DFT results

When an O atom (bonded to 1 In, 1 Ga and 1 Zn; 3.35 Å from the defect) at an O vacancy holding one H (charge -1; as H on metal; the missing O was bonded to 2 In and 2 Zn; nearest metals In at 1.7 Å, Zn at 1.8 Å, In at 2.1 Å, Zn at 2.3 Å and Ga at 3.4 Å) in low-density non-crystalline InGaZnO₄ (mass density 5.24 g/cm³) is calculated with r²SCAN (remark: not checked against measurements; a learned potential made the glass; it may ionize in a larger cell; metals trap two of the electrons, and in HSE06 such forms are almost never as stable as charge +1; without the cell's charged background, about 0.2 eV higher per unit of positive charge; with the core hole its sign may differ), the ΔEB(O 1s, initial state) with respect to the pristine-film O average is -0.48 eV and the initial-state chemical shift of the O 1s XPS binding energy from the same atom's defect-free value is -0.07 eV.
We ran r2SCAN+rVV10 on an N atom (in C12H34N4Zr; bonded to H, 2 C and Zr) of reacted Zr(NEtMe)4 (turned into C12H34N4Zr (with H2 from the slab, on O)) on α-cristobalite SiO2(101) with 4.9 single silanols per nm² (coverage 0.61 per nm²) (remark: other products may be lower) and found that its interatomic distance between bonded N and H atoms is 1.02 angstrom, its interatomic distance between bonded N and C atoms is 1.48 angstrom, its interatomic distance between bonded N and Zr atoms is 2.41 angstrom and its height above the topmost non-hydrogen atom of the adsorbate-free surface is 1.6 angstrom.
We ran RPBE//rev-vdW-DF2 on Ru(tmm)(CO)2 adsorbed on Ru(0001) (tmm: trimethylenemethane) (remark: the same calculation in rev-vdW-DF2 missed its lab check) and found that its energy of formation from Ru(s), CH₄(g), H₂O(g) and H₂(g) is 7.69 eV.
When the reaction SiH4(g) → SiH3* + H* (dissociative adsorption) at neighbouring atoms of two dimers in one row (bare Si and bare Si) on clean Si(001)-(2×1) (A = 2.36 nm² per surface cell) is calculated with transition-state theory on rev-vdW-DF2//r2SCAN+rVV10 (remark: r2SCAN+rVV10 missed its lab check on barriers; a state with two lone dangling bonds may have a lower, spin-polarized form), the log rate (base 10, s⁻¹ per free site) with the gas at 1 Torr as the initial state, at 400 °C is 2.6, the log rate (base 10, s⁻¹ per free site) with the gas at 1 Torr as the initial state, at 600 °C is 2.7, the log rate (base 10, s⁻¹ per free site) with the gas at 1 Torr as the initial state, at 800 °C is 2.9, the log rate (base 10, s⁻¹ per free site) with the gas at 1 Torr as the initial state, at 1000 °C is 3.0, the log10 of the rate constant in s⁻¹ from the adsorbed state at 400 °C is 9.7 and the log10 of the rate constant in s⁻¹ from the adsorbed state at 600 °C is 10.3.
We ran r2SCAN+rVV10 on the (010) 180° domain wall in orthorhombic Pca21 HfO₂ (with the tetragonal pattern reversed and the polar layers in register, which is locally Pbca, strained across the polar axis by 0% along a and +3% along b) (remark: not checked against measurements) and found that its theoretical VBM–CBM gap (of a single domain, on the supercell's k-mesh) is 4.90 eV, its theoretical VBM–CBM gap (with the walls, on the supercell's k-mesh) is 4.78 eV, its valence band maximum relative to that of a single domain is -0.01 eV and its Ec − Ec(single domain) is -0.13 eV.